Simulation summary

At the HSE12s level, Ni7PtCoFe3 (Pmmm) (remark: doubtful: the cell isn't fully relaxed) shows a volume of 12.9 Å^3/atom.
According to r2SCAN+SOC, Ag3Pd2Sn (C2) (at 10 GPa) has a calculated band gap of 0.00 eV.
At the r2SCAN level, Ni4Mo5 (I4/mmm) shows a DOS near E_F (about ±0.2 eV) of 0.839 states/eV per atom.
According to r2SCAN, Hg2Mg2CsAs3 (Pmmm) has a m_e* of 0.07 m₀.
According to r2SCAN, CaAsO3 (R-3) has a 50th-percentile optical transition energy of 6.756 eV.
At the HLE17 level, K3Na2AuO2Te (P-4m2) (+2% biaxial strain in the (001) plane, other dimensions held) shows a m_e* of 0.64 m₀.
At the PBEsol level, tristrontium tungstate (C2/m) shows a volume of 14.7 Å^3/atom.
At the PET-OMat-S (machine-learned potential) level, WSrPO2 (P4/mmm) (at 4 GPa) shows a volume of 16.3 Å^3/atom.
At the PBEsol level, MnCu2GeS4 (I-42m) shows a volume of 18.5 Å^3/atom.
At the optPBE-vdW level, L12 GaFe3 (+1.5% uniaxial strain along [111]) shows a magnetic moment per atom of 1.74 μ_B/atom.
At the PBEsol level, Zr2Pr2O5S2 (I4/mmm) shows a volume of 17.0 Å^3/atom.
At the HSE06 level, HgCu2Sr2O2Se2 (I4/mmm) shows a calculated band gap of 0.00 eV.